Simulation summary

At the r²SCAN ΔSCF level, an In atom (with a share of the trapped electrons; neighbours O at 2.06, 2.13, 2.25 and 2.27 Å; nearest metal Zn at 3.18 Å; 1.96 Å from the defect) at an O vacancy with one H 3.2 Å away (charge -1; as H on metal; the missing O was bonded to 1 In, 1 Ga and 1 Zn; the metals nearest to the vacant site are In at 1.7 Å, In at 2.0 Å, In at 2.3 Å, Zn at 2.3 Å and Zn at 3.7 Å) in amorphous 5:1:6 indium-gallium-zinc oxide (remark: not checked against measurements; a learned potential made the glass; the structure isn't a minimum in HSE06; metals trap two of the electrons, and in HSE06 such forms are almost never as stable as charge +1; without the cell's charged background, about 0.2 eV higher per unit of positive charge) shows an In 3d core-level binding energy shift relative to the In average in the defect-free film of -0.39 eV.
According to HSE06 ΔSCF on r²SCAN geometries, an In atom (neighbours O at 2.16, 2.23, 2.23, 2.27 and 2.31 Å; H at 1.86 Å; nearest metal Zn at 3.19 Å; 1.86 Å from the defect) at an O vacancy holding two H (charge +2; as one H on metal and a hydroxyl; the missing O was bonded to 2 In and 2 Zn; nearest metals Zn at 2.2 Å, In at 2.2 Å, Zn at 2.3 Å, In at 2.6 Å and In at 2.9 Å) in amorphous InZnO_x (In/Zn = 2/1) (remark: not checked against measurements; a learned potential made the glass; includes a lasting rearrangement of the glass; without the cell's charged background, about 0.2 eV higher per unit of positive charge) has an In 3d core-level binding energy shift relative to the In average in the defect-free film of -0.17 eV.
At the LAK ΔSCF on r²SCAN geometries level, an In atom (neighbours O at 2.02, 2.28, 2.31, 2.35 and 2.55 Å; H at 1.72 Å; nearest metal In at 3.27 Å; 1.72 Å from the defect) at an O vacancy holding one H (charge -1; as H on metal; the missing O was bonded to 3 In and 1 Ga; nearest metals Ga at 1.7 Å, In at 1.9 Å, In at 2.4 Å, In at 2.5 Å and In at 3.6 Å) in amorphous InGaO_x (In/Ga = 3/1) (remark: not checked against measurements; a learned potential made the glass; it may ionize in a larger cell; metals trap two of the electrons, and in HSE06 such forms are almost never as stable as charge +1; without the cell's charged background, about 0.2 eV higher per unit of positive charge) shows an In 3d core-level binding energy shift relative to the In average in the defect-free film of 0.02 eV.
According to HSE06 ΔSCF on r²SCAN geometries, an In atom (with a share of the trapped electrons; neighbours O at 2.10, 2.10, 2.44 and 2.47 Å; nearest metal Ga at 2.66 Å; 1.86 Å from the defect) at an O vacancy (charge 0; the missing O was bonded to 1 In and 2 Ga; nearest metals Ga at 1.6 Å, In at 1.9 Å, Ga at 2.4 Å, Zn at 2.8 Å and In at 3.6 Å) in amorphous 1:2:1 indium-gallium-zinc oxide (remark: not checked against measurements; a learned potential made the glass) has an In 3d core-level binding energy shift relative to the In average in the defect-free film of -0.14 eV.